Computed values

Formula  Space group  Method  Inverse range of the screening [Å⁻¹]
Zr2TiO6  Pbcn  a fit to the RPA's screening (on r2SCAN's bands)  1.47
magnesite (MgCO3)  R-3c  a fit to the RPA's screening (on r2SCAN's bands)  1.51
CsZr2(AsO4)3  R-3c  a fit to the RPA's screening (on r2SCAN's bands)  1.28
TiNb3O6  R-3  a fit to the RPA's screening (on r2SCAN's bands)  1.35
LiAlGeSe4  I-4  a fit to the RPA's screening (on r2SCAN's bands)  1.18
NaAg4F5  I4/m  a fit to the RPA's screening (on r2SCAN's bands)  1.40